First-principles data

ordered Sr2.5Ca1.5RuN4 (#1)
functional: DFT (r2SCAN)
mean Sr–neighbor distance (4 nearest neighbors): 2.610 angstrom